Task: estimate the RPBE result for Zr at the Rh Σ3 (111)[1-10] symmetric tilt GB (fcc) (1 solute atom per 0.75 nm²) (remark: the same calculation in r2SCAN missed its lab check).
Answer: lowest segregation energy, referenced to a substitutional site in bulk Rh (negative values favour segregation) -0.08 eV